First-principles data

We ran HSE06 + transition-state theory with a kT/h prefactor on an O vacancy near the interface of SiO₂ on Si₀.₇₅Ge₀.₂₅(001) strained to Si (2.0 Å into the amorphous SiO2 from interface 1, total charge +1, reaction: among the atoms of Si-H-Si, a step that breaks Si-H and forms Si-Si and O-H) (remark: one path at one site in one model; a more direct path may be much lower; not checked against measurements) and found that its log10 of the zero-point-corrected forward rate per second (at 125 °C) is -20.4 and its log10 of the zero-point-corrected forward rate per second (at 400 °C) is -6.6.

When an O vacancy near the interface of HfSiO4 on Si(001) (0.7 Å into the amorphous HfSiO4 from interface 2, the lower (001) face of Si against HfSiO4, total charge +1, reaction: H in the O vacancy → the vacancy + H on a nearby anion) is calculated with r²SCAN + transition-state theory with a kT/h prefactor (remark: one path at one site in one model; not checked against measurements), the log10 of the zero-point-corrected forward rate per second (at 125 °C) is -10.9, the log10 of the zero-point-corrected forward rate per second (at 400 °C) is -1.0, the log10 of the zero-point-corrected reverse rate per second (at 125 °C) is 3.1 and the log10 of the zero-point-corrected reverse rate per second (at 400 °C) is 7.3.